Calculations on monoclinic FePt2Pd6 (space group C2/m) (+4.5% shear strain between [001] and [010]) with DFT-LDA yield a net moment of 0.51 μB/atom.

Calculations on cubic PuB12 (space group Fm-3m) (+1% uniaxial strain along [001]) with DFT-LDA yield a net moment of 0.32 μB/atom.

Calculations on monoclinic Mn2TiS4 (space group Cm) (+1.6% biaxial strain in the (001) plane) with SOGGA yield a net moment of 1.27 μB/atom.

Calculations on MnNi5 (space group P-62m) with mBEEF yield a net moment of 1.16 μB/atom.

With TM, we obtain for tetragonal Fe5GaAl2 (space group P4/mmm) a net moment of 0.51 μB/atom.

With DFT-LDA, we obtain for CoAuAl (space group F-43m) (remark: not the ground state) a net moment of 0.48 μB/atom.

Calculations on hexagonal Cr5Ge3C (space group P63/mcm) (-1.2% uniaxial strain along [0001]) with r2SCAN meta-GGA yield a net moment of 0.78 μB/atom.

With BEEF-vdW, we obtain for monoclinic MnRhCl6 (space group C2) (spins up-up-down) a net moment of 0.17 μB/atom.

With WC, we obtain for tetragonal Mo2NiCo (space group P4/mmm) (on the lattice of Mo2RhCo) a net moment of 0.13 μB/atom.

Calculations on trigonal Fe5Si (space group P-3m1) (+1% biaxial strain in the (0001) plane, other dimensions held) with WC yield a net moment of 1.61 μB/atom.

Calculations on C6H18Cr2N12 (space group R-3) (-0.8% uniaxial strain along [1-100]) with r2SCAN0 yield a net moment of 0.16 μB/atom.

With r2SCAN meta-GGA, we obtain for tetragonal Ru4Co5 (space group I4/mmm) a net moment of 1.36 μB/atom.

With DFT (PBEsol), we obtain for monoclinic La2NiGaO6 (space group C2/m) (spins ferromagnetic) a net moment of 0.10 μB/atom.

With OFR2, we obtain for cubic V2CrFe (space group Fm-3m) (on the lattice of V2MoFe) a net moment of 0.00 μB/atom.

Calculations on orthorhombic MnFe5Ga6 (space group Immm) with r2SCAN meta-GGA (remark: not the ground state) yield a net moment of 1.33 μB/atom.

With DFT (PBEsol), we obtain for tetragonal Ti3Co4Al (space group P4/mmm) a net moment of 0.29 μB/atom.

Calculations on hexagonal PuCl3 (space group P63/m) with PBEsol+SOC yield a net moment of 1.17 μB/atom.

With PBEsol+U, we obtain for KNiGaF6 (space group P312) a net moment of 0.22 μB/atom.

With HSE06 hybrid DFT, we obtain for monoclinic BaEu2Cu6Al3 (space group C2/m) a net moment of 1.25 μB/atom.

Calculations on rhombohedral FeCuSbAsS6 (space group R3) with DFT (PBEsol) yield a net moment of 0.04 μB/atom.

Calculations on rhombohedral Y2MnZrS6 (space group R3) (+0.8% biaxial strain in the (10-10) plane) with DFT (PBEsol) yield a net moment of 0.50 μB/atom.

Calculations on Mn7Ni (space group Pmmm) (+4.5% biaxial strain in the (001) plane) with DFT (PBEsol) (remark: doubtful) yield a net moment of 0.25 μB/atom.

Calculations on rhombohedral NaFe2BiO6 (space group R3) (spins alternating (0001) planes) with DFT-LDA yield a net moment of 0.20 μB/atom.

Calculations on monoclinic FeCo3Si2 (space group C2/m) (C2/m order with 41% unlike pairs) with HSE06 hybrid DFT yield a net moment of 0.93 μB/atom.